First-principles data

| formula | system | functional | remark | result |
|---|---|---|---|---|
| a shorted capacitor of tetragonal (P4mm) PbTiO3 (001) between SrO-ended SrRuO3(001) electrodes | 25 cation planes thick, ending in TiO2, cubic perovskite SrRuO3 strained to fit the film, abrupt single-domain model | HSE06 band edges on the r2SCAN+rVV10 line-up | this method missed its lab check; sensitive to spin; carriers spilled into the film in r2SCAN+rVV10, so barriers and fields reflect a pinned band edge, not the interface | φBn at the interface where P points from the electrode into the film 2.21 eV; n-type Schottky barrier with polarisation pointing towards the interface 0.15 eV; hole SBH at the interface on the tail side of the polarization vector 0.65 eV; depth of the valence-band maximum below the electrode Fermi level (P toward the interface) 2.70 eV |
| wurtzite Al0.67Sc0.33N(0001) thin-film capacitor with its top and bottom Al(111) electrodes shorted together | 10 cation layers, ordered zigzag chains of the minority cation, mismatch taken up by straining the fcc Al, abrupt interfaces, no domain walls | r2SCAN+rVV10 | the same calculation in HSE06 missed its lab check; an electrode reconstructed | φBn at the interface where P points from the electrode into the film 0.95 eV; n-type Schottky barrier with polarisation pointing towards the interface 1.12 eV; hole SBH at the interface on the tail side of the polarization vector 2.39 eV; depth of the valence-band maximum below the electrode Fermi level (P toward the interface) 2.22 eV |
| a shorted capacitor of tetragonal (P4mm) PbTiO3 (001) between Pt(001) electrodes | 17 cation planes thick, ending in TiO2, at -3% biaxial strain, fcc Pt strained to fit the film, abrupt single-domain model | LDA on r2SCAN+rVV10 geometries | the same calculation in HSE06 missed its lab check | φBn at the interface where P points from the electrode into the film 1.07 eV; n-type Schottky barrier with polarisation pointing towards the interface 1.31 eV; hole SBH at the interface on the tail side of the polarization vector 0.63 eV; depth of the valence-band maximum below the electrode Fermi level (P toward the interface) 0.39 eV |
| m-phase (P21/c) Hf0.5Zr0.5O2(001) capacitor with Mo(110) top and bottom electrodes shorted together | 8 cation planes thick, ordered alloy, clamped to the polar phase's lattice, twofold axis a along the polar phase's long axis, bcc Mo strained to fit the film, abrupt single-domain model | r2SCAN+rVV10 | the same calculation in HSE06 missed its lab check | (φn,top + φn,bottom)/2 1.06 eV; hole barrier height averaged over both interfaces 3.28 eV |
| orthorhombic (Pca2_1) Hf0.5Zr0.5O2(001) ferroelectric capacitor with W(110) electrodes at zero bias | 8 cation planes thick, ordered alloy, bcc W strained to fit the film, abrupt single-domain model, polarization counted from cubic fluorite, with 1/6 O removed for each outermost cation at its top interface, polarized away from the top interface | RPBE on r2SCAN+rVV10 geometries | the same calculation in HSE06 missed its lab check | φBn at the interface where P points from the electrode into the film 1.39 eV; n-type Schottky barrier with polarisation pointing towards the interface 1.69 eV; hole SBH at the interface on the tail side of the polarization vector 2.77 eV; depth of the valence-band maximum below the electrode Fermi level (P toward the interface) 2.47 eV |